{"compound": "NbNiSi", "space_group": "P4/nmm", "method": "r2SCAN", "density of states within about 0.4 eV of the Fermi energy [states/eV per atom]": 0.666}
{"compound": "VAl", "space_group": "Cmmm", "method": "SCAN+rVV10", "density of states within about 0.4 eV of the Fermi energy [states/eV per atom]": 0.642}
{"compound": "In6Bi3Pt", "space_group": "Cm", "method": "PBEsol", "density of states within about 0.4 eV of the Fermi energy [states/eV per atom]": 0.447, "ω_max(Γ) of the simulation cell [cm^-1]": 153.8}
{"compound": "W3Nb2MoRu3Ni3", "space_group": "P-1", "method": "HSE06", "remark": "doubtful: the average over energy may be far from the value at the Fermi level itself, and can even change the other way", "density of states within about 0.4 eV of the Fermi energy [states/eV per atom]": 0.490}